Computed values

| Formula | Space group | System | Theory | Result |
|---|---|---|---|---|
| wurtzite aluminum nitride | P6_3mc | substitutional Ga impurity at the Al site paired with a substitutional Mg impurity at the Al site, in the q = -1 charge state | DFT-r2SCAN | Bader effective charge of an individual N atom at a distance of 1.2 Å from the defect center -2.17 e; Bader effective charge of an individual N atom at a distance of 2.1 Å from the defect center -2.22 e; average net Bader charge of 2 nitrogen atoms at a distance of 2.6 Å from the defect centre -2.39 e; average net Bader charge of 4 aluminum atoms at a distance of 2.7 Å from the defect centre 2.41 e; average net Bader charge of 2 nitrogen atoms at a distance of 3.1 Å from the defect centre -2.22 e; Bader effective charge of an individual N atom at a distance of 3.4 Å from the defect center -2.39 e |
| beta-silicon nitride | - | substitutional Hf impurity at the Si site paired with a substitutional Hf impurity at the Si site, in the q = -2 charge state | DFT-r2SCAN | Bader effective charge of an individual N atom at a distance of 1.3 Å from the defect center -1.92 e; Bader effective charge of an individual Si atom at a distance of 2.3 Å from the defect center 2.29 e; Bader effective charge of an individual N atom at a distance of 2.6 Å from the defect center -2.16 e; Bader charge on a single N atom at 2.7 Å from the defect centre, the lower of 2 distinct values there -2.20 e; net Bader charge of one nitrogen atom located 2.7 Å from the center of the defect, for the higher-valued of 2 kinds of site there -2.12 e; Bader effective charge of an individual Si atom at a distance of 2.9 Å from the defect center 3.08 e |